Calculated properties

elemental silicon in Fd3̄m, No. 227 (relaxed (111)[112̄] shear, constant hydrostatic P = 4 GPa, stress and strain measured from the pressurized state) was studied in r²SCAN (remark: on a k-mesh that may miss the band edges), where its computed E_g at 0% strain in shear equals 0.72 eV, its computed E_g at 1.4% strain in shear equals 0.59 eV, its computed E_g at 3.5% strain in shear equals 0.38 eV, its computed E_g at 7% strain in shear equals 0.00 eV, its computed E_g at 10.5% strain in shear equals 0.00 eV and its computed E_g at 14% strain in shear equals 0.00 eV.
aluminium nitride in P6₃mc, No. 186 (wurtzite phase, under uniaxial compressive stress in the [101̄0] direction) was studied in HSE06 on r²SCAN geometries (remark: on a coarse k-mesh that may miss the band edges), where its bandgap at the r2SCAN peak stress equals 5.13 eV.
carbon in Fd3̄m, No. 227 (under uniaxial compression along [111], all other stress components relaxed) was studied in r²SCAN (remark: on a k-mesh that may miss the band edges), where its computed bandgap under a compressive strain of 10% equals 3.22 eV, its computed bandgap under a compressive strain of 12% equals 2.80 eV, its computed bandgap under a compressive strain of 14% equals 2.37 eV, its computed bandgap under a compressive strain of 16% equals 1.96 eV, its computed bandgap under a compressive strain of 18% equals 1.56 eV and its computed bandgap under a compressive strain of 20% equals 1.18 eV.
gallium(III) arsenide in F4̄3m, No. 216 (stretched equally in all directions within (110), thickness unconstrained) was studied in HSE06 on r²SCAN geometries (remark: on a coarse k-mesh that may miss the band edges), where its bandgap at the r2SCAN peak stress equals 0.22 eV.
the Σ25 (430)[001] symmetric tilt grain boundary in diamond-cubic Ge was studied in HSE06 (remark: from thin grains and few k-points, so it can be tenths of an eV off; may depend on the cell's size), where its computed E_gap equals 0.32 eV, its highest occupied level minus bulk valence band maximum equals 0.09 eV and its lowest empty level relative to the bottom of the bulk conduction band equals -0.31 eV.
Decohesion between adjacent (111) planes in carborundum in F4̄3m, No. 216 (interlayer spacing 1.89 Å at the cut, Si termination on one face and C on the other) was studied in r²SCAN (remark: on a k-mesh that may miss the band edges), where its computed E_g with the two halves rigidly pulled apart by 1.05 Å equals 0.38 eV, its computed E_g with the two halves rigidly pulled apart by 1.4 Å equals 0.20 eV, its computed E_g with the two halves rigidly pulled apart by 1.9 Å equals 0.31 eV, its computed E_g with the two halves rigidly pulled apart by 2.6 Å equals 0.50 eV and its computed E_g with the two halves rigidly pulled apart by 3.6 Å equals 0.39 eV.
Within HSE06, the rock-salt MgO Σ3 (551̄)/(117)[11̄0] asymmetric tilt grain boundary (remark: from thin grains and few k-points, so it can be tenths of an eV off; the two grains' band edges are offset, which narrows the gap) is found to have a computed E_gap of 4.35 eV, a highest occupied level minus bulk valence band maximum of 0.27 eV and a lowest empty level relative to the bottom of the bulk conduction band of -1.30 eV.
AlAs in F-43m (in shear on (111) along [1-10], other stresses relaxed) was studied in HSE06 on r²SCAN geometries (remark: on a coarse k-mesh that may miss the band edges), where its bandgap at the r2SCAN peak stress equals 0.00 eV.
GaN in P63mc (wurtzite structure, in biaxial tension in (0001), equal strains in the plane, free along its normal) was studied in r²SCAN (remark: on a k-mesh that may miss the band edges), where its computed E_g at 10% in-plane biaxial strain equals 1.04 eV, its computed E_g at 12% in-plane biaxial strain equals 0.85 eV, its computed E_g at 14% in-plane biaxial strain equals 0.72 eV, its computed E_g at 15% in-plane biaxial strain equals 0.74 eV, its computed E_g at 15.2% in-plane biaxial strain equals 0.79 eV and its computed E_g at 16% in-plane biaxial strain equals 0.44 eV.